| Compound | Space group | System | Method | Remark | Result |
|---|---|---|---|---|---|
| beta-Si3N4 | P63/m | P on N's site, on the N site with 3 Si neighbours at a mean 1.73 Å, net spin 0 μB at charge +2 and 1 μB at charge +1 | hybrid DFT (HSE06) | one charge is never the lowest (negative U); such values missed their lab check | emission bandwidth at 0 K for electron capture by a center of charge +2 0.61 eV |
| amorphous ternary oxide containing gallium and zinc in a mole ratio of 1 to 1 | - | O vacancy (charge +1; the missing O was bonded to 2 Ga and 2 Zn; nearest metals Ga at 1.8 Å, Ga at 1.8 Å, Zn at 2.3 Å, Zn at 2.4 Å and Zn at 3.5 Å) | LAK on r2SCAN geometries | not checked against measurements; a learned potential made the glass; this form is never the stable one in HSE06 | standard deviation of the full EPR spectrum due to In, Ga and H hyperfine splittings 79.4 mT; second-moment width √M2 of the full In, Ga and H ESR hyperfine envelope omitting the nucleus with the largest share of M2 7.8 mT; PR_spin (fraction of cell, ≈160 atoms) 0.043 |
| nitrided SiO2 on the polar faces of 4H-SiC | - | C atom (bonded to 1 C at 1.65 Å and 3 Si at 1.92 to 1.93 Å; bonded to the added C; 6.3 Å into the 4H-SiC from the interface at the Si face (0001) of 4H-SiC) at C on Si's site (charge 0; 5.8 Å into the 4H-SiC from the interface at the Si face (0001) of 4H-SiC) in a stack | r2SCAN ΔSCF on HSE06 geometries | atoms' shifts narrowly missed their lab check; one small model of the interface | C 1s core-level shift relative to the same atom in the defect-free structure 0.66 eV |
| zircon-type HfSiO₄ | - | Si-on-Hf antisite, charge +2, spin 1, about C1 symmetry, nucleus: O with 1 Si at 1.67 Å and 1 Hf at 2.15 Å, 2.85 Å from the atom with the most spin | hybrid DFT (HSE06) | a lower, rearranged state exists | ¹⁷O isotropic hyperfine coupling constant -24.5 MHz; ¹⁷O axial hyperfine parameter b with A∥ = a + 2b -57.7 MHz; ¹⁷O nuclear quadrupole coupling e²Qq/h -12.5 MHz; quadrupolar asymmetry parameter ηQ 0.65; atomic spin population (Voronoi partitioning) 0.746 electrons; net s-electron spin within the atom's projector augmented-wave sphere 0.012 electrons |